DFT results

formula, space group, case, theory, remark, result
Pb2AlNbO6, "P4/mmm, No. 123", biaxially strained by +1.5% in the (001) plane, LDA, doubtful, mean electron effective mass 0.41 electron masses
TaNbN2, P-6m2, -, r²SCAN+D3(BJ)-ATM, -, volume 11 Å³ per atom
GaAlP2, "Cm, No. 8", biaxially strained by -0.8% in the (001) plane, GGA-PBEsol, -, lattice constant a 12.69 Å; lattice constant b 3.829 Å; lattice constant c 6.712 Å; density 3.278 g/cm³; mean distance to the nearest neighbour 2.350 Å; shortest distance from Ga to its first shell of neighbours 2.346 Å
tetragonal LaOF, "P4/nmm, No. 129", uniaxially strained by -3.6% along [110], revPBE, -, "energy relative to the unstrained cell 12.06 meV/atom; uniaxial stress, positive in tension -6.327 GPa"
Ca3MnO4, "C2/m, No. 12", -, GGA-PBEsol, -, largest spin moment on one atom 4.313 μB
K3MnF5, "P4/mbm, No. 127", -, r²SCAN, -, largest spin moment on one atom 4.520 μB
GeSiO4, Cmmm, +0.8% uniaxial strain along [100], GGA-PBEsol, -, mean electron effective mass 0.34 electron masses
Ta2PdCoSi4, "Pm, No. 6", at 3 GPa, r²SCAN, -, volume 14 Å³ per atom
HgCl2, -, sheet, GGA-PBEsol, -, electron affinity 5.1 eV
GeCO4, "Cc, No. 9", -, SevenNet-l3i5 (machine-learned potential), -, bulk modulus 45 GPa
VNbO4, "P-42_1m, No. 113", spins antiparallel between neighbouring (100) planes, GGA-PBE, doubtful, density of states within about 0.4 eV of the Fermi level 0.523 states/eV per atom
LaTeCl, P4/nmm, -, GW (G0W0 from PBE), -, computed smallest direct gap 1.319 eV
CsCl-type LiHg, Pm-3m, -, r²SCAN, without LO-TO splitting, highest zone-center phonon frequency 261 cm⁻¹
GeSi2O6, "C222, No. 21", -, HSE06@PBE, -, computed band gap 6.6 eV
Pb3CdTe4, "Imma, No. 74", -, r²SCAN, -, longest distance from Pb to its first shell of neighbours 3.402 Å
In2BN3, "P3m1, No. 156", -, HSE06@PBE, -, computed band gap 1.2 eV
Gd4CuSn8, "Pmm2, No. 25", -, PBE+U, -, volume 26 Å³ per atom
BaSnRu2O6, "P4/mmm, No. 123", -, SevenNet-l3i5 (machine-learned potential), without LO-TO splitting, highest zone-center phonon frequency 575 cm⁻¹
AlB2P2As, "I-4m2, No. 119", -, PET-OMAD-S (machine-learned potential), -, volume 15 Å³ per atom
DyNi8Ge5, Pmmn, -, GGA-PBE, -, lattice constant a 3.679 Å; lattice constant b 10.63 Å; lattice constant c 9.993 Å
InSbSe2Te, -, freestanding sheet, PET-OMat-S+D3(BJ) (machine-learned potential), without LO-TO splitting, highest zone-center phonon frequency 194 cm⁻¹
Ni3PtSi4, "Pm, No. 6", -, GGA-PBEsol, -, density of states within about 0.2 eV of the Fermi level 0.278 states/eV per atom
CaF2-type CoSi2, -, uniaxially strained by -1% along [111], GFN1-xTB (tight binding), -, lowest optical phonon at the zone centre (negative if imaginary) 310.6 cm⁻¹
Sc3InAl2N6, "P3m1, No. 156", -, PET-OMAD-S (machine-learned potential), -, bulk modulus 214 GPa